formula & space group & case & method & remark & result \\
\hline
Ni$_2$AuIn$_2$ & P3m1 & - & PBEsol & - & mean atomic volume 16.6 Å³ per atom \\
Rh$_8$Cu & I4/mmm & - & PET-OMat-S (machine-learned potential) & - & ΔH$_f$ 0.05 eV/atom \\
TaW$_3$Se$_8$ & Imm2 & ε = +1.5% along [100], all other strain components zero & LDA & - & electronic density of states near the Fermi level (within about 0.4 eV) 0.280 states/eV per atom \\
TiCuB & P-3m1 & - & LDA & doubtful: it includes the strain energy of another functional's geometry & ΔH$_f$ -0.45 eV/atom \\
PtN2 & Pa-3 & - & WC & - & calculated lowest direct band-gap energy E$_{dir}$ 1.918 eV \\
GeSi$_2$ & P$\bar{3}$m1 & ε$_{biax}$ = -1.2% in the (0001) plane & SevenNet-0 (machine-learned potential) & - & mean atomic volume 21.1 Å³ per atom \\
Sn$_2$SeTe & - & two-dimensional (2D) nanosheet, under an in-plane biaxial strain of -1% & GW (G0W0@r2SCAN) & - & calculated lowest direct band-gap energy E$_{dir}$ 1.537 eV \\
Nb & Im$\bar{3}$m & -2% [001] uniaxial strain & rev-vdW-DF2 & - & electronic density of states near the Fermi level (within about 0.2 eV) 1.549 states/eV per atom; avg. Fermi velocity v$_F$ 5.488 10⁵ m/s; ΔE vs. the undeformed cell 3.293 meV/atom; longitudinal stress in uniaxial tension (+) or compression (−) -2.993 GPa \\